Computed values

crystal & space group & method & volume per atom [A^3/atom] \\
\hline
cubic AlRhRuTi & F$\bar{4}$3m & r2SCAN & 14 \\
tetragonal ZnNiHoSi$_2$ & P4/nmm & r2SCAN & 16 \\
tetragonal Be$_6$NiCo & P4/mmm & r2SCAN & 8 \\
tetragonal CuGeSiBAs$_4$ & I$\bar{4}$ & r2SCAN & 19 \\